Calculated properties

| compound | symmetry | theory | result |
|---|---|---|---|
| BaSr2Mg | P4mm | r²SCAN | principal EFG component V_zz at the Ba site -2.58 ×10²¹ V/m²; asymmetry parameter of the electric field gradient at Ba 0.00; size of the Ba NMR quadrupolar coupling C_Q 14.7 MHz; highest Ba NQR frequency 7.35 MHz; principal EFG component V_zz at the Mg site 0.20 ×10²¹ V/m²; asymmetry parameter of the electric field gradient at Mg 0.00 |
| Zr2CuAs | Amm2 | r²SCAN | interband ε_2 averaged over 800–2500 nm 19 |
| Cu1 Ir2 La5 | I4/mcm, no. 140 | r²SCAN | volume per atom 28 Å³ per atom |
| ordered Cs0.5Li0.5TlBr4 | R32, no. 155 | r2SCAN+rVV10 | m_e* (DOS) 0.59 m0; conduction-band effective DOS at 300 K 1.1e+19 per cm³; energy difference between the first and second conduction bands 0.23 eV; effective mass of a hole (m*_h) 2.3 m0; effective hole mass for density of states calculations 3.1 m0; N_v at 300 K 1.4e+20 per cm³ |